DFT results

| crystal | system | method | remark | result |
|---|---|---|---|---|
| Ru(acac)3 adsorbed on Ru(0001) precovered with 1.3 acac per nm² | 1.59 nm² cell, acac: acetylacetonate | rev-vdW-DF2 | this method missed its lab check on clean surfaces | adsorption energy (negative if bound) -2.32 eV; change in adsorption energy from the clean surface (positive if weaker) 0.83 eV |
| SiMe2Cl2 adsorbed on α-cristobalite SiO2(101) with 2.4 OSiMe3 and 2.4 OH per nm² | molecular adsorption, coverage 0.61 nm⁻² | HSE06-D3//r²SCAN+rVV10 | not checked against measurements; one of several forms of this termination | adsorption energy (negative if bound) -0.50 eV |